Calculated properties

Task: estimate the SOGGA11 result for BaSiN2 in I-42d (+2.4% isotropic strain within the (110) plane).
Answer: energy relative to the unstrained cell 6.481 meV/atom and mean in-plane stress, positive in tension 3.171 GPa

Q: What does MACE-MPA-0 (machine-learned potential) give for Sr2NbO4 in I4/mmm (+2% uniaxial strain along [110])?
A: The energy relative to the unstrained cell is 1.913 meV/atom and the uniaxial stress, positive in tension is 2.012 GPa.

Q: What does GGA-PBEsol give for cobalt phosphosulfide in Pmn21 (uniaxial [100] strain of +1%)?
A: The energy relative to the unstrained cell is 1.001 meV/atom and the uniaxial stress, positive in tension is 2.461 GPa.

Task: estimate the PET-OMat-S+D3(BJ) (machine-learned potential) result for Zn4HgSe2Te3 in R3m (uniaxial [11-20] strain of +1.2%).
Answer: energy relative to the unstrained cell 0.602 meV/atom and uniaxial stress, positive in tension 0.589 GPa